reaction Mo((CH3)3CN)2(N(CH3)2)* → Mo((CH3)3CN)(N(CH3)2)* + (CH3)3CN* on Si-terminated Mo5Si3(110) | rev-vdW-DF2 | breaking Mo-N bond distance at the TS: 2.74 Å | modulus of the imaginary harmonic frequency of the transition structure on a rigid slab: 107 cm⁻¹ | net Bader charge of the adsorbate at the transition state: -1.69 e | ZPE correction to E_a,fwd: -0.05 eV